{"compound": "pristine Co(0001)", "system": "surface Co atom (bonded to 9 Co, and to Al of the adsorbate; level with the adsorbate-free surface's top heavy atom; one of 3 alike) beside reacted AlHMe2 (split into CH3Al (on Co), H (on Co) and CH3 (on Co)), θ = 1.19 nm⁻²", "method": "RPBE ΔSCF on r²SCAN+rVV10 geometries", "remark": "its lab check passed, but had no case like this; its calibration, in a metal, may not carry over; other products may be lower; about the mean of a spin-split line", "core-level Co 2p3/2 binding energy (from the Fermi level, calibrated to one measured line) [eV]": 778.19}